Simulation summary

## non-crystalline Ga-Zn oxide of metal composition Ga:Zn = 5:1, Ga atom (neighbours O at 1.91, 1.92, 1.94, 1.96 and 1.98 Å; nearest metal Ga at 2.83 Å; 4.82 Å from the defect) at an O vacancy (charge +1; the missing O was bonded to 2 Ga and 1 Zn; nearest metals Ga at 1.6 Å, Zn at 2.0 Å, Ga at 2.5 Å, Ga at 2.8 Å and Ga at 3.2 Å)
LAK on r2SCAN geometries results
remark: not checked against measurements; a learned potential made the glass; the isotropic part lacks core polarization; this form is never the stable one in HSE06
⁶⁹Ga isotropic HFC constant: 53.8 MHz
smallest-magnitude ⁶⁹Ga A-tensor principal value: 52.0 MHz
principal value of A(⁶⁹Ga) with the second-largest magnitude: 52.2 MHz
largest-magnitude principal value of the ⁶⁹Ga hyperfine tensor: 57.4 MHz